Computed values

compound, system, method, remark, triplet energy relative to the singlet [eV]
Pca2_1 ZrO2 (010) slab in vacuum (6 cation layers), "polar axis ∥ c, 1 O_ads (peroxide)/27 Å² on each face", r2SCAN+rVV10, not checked against measurements; rough, 3.9
"slab model of the tetragonal Hf0.5Zr0.5O2 (101) surface (P42/nmc, free-standing, 5 cation layers)", "indexing cell 3.6 × 3.6 × 5.2 Å, alternate-plane Hf/Zr order, adsorbate per face: 1 O as peroxide per 45 Å²", r2SCAN+rVV10, not checked against measurements; rough, 3.3
a free-standing (001) film of 6 cation layers cut from antipolar orthorhombic (Pbca) HfO2, "indexed on a 10.0 × 5.2 × 5.0 Å cell, at -1.5% biaxial strain, bare", r2SCAN+rVV10, not checked against measurements; rough, 4.3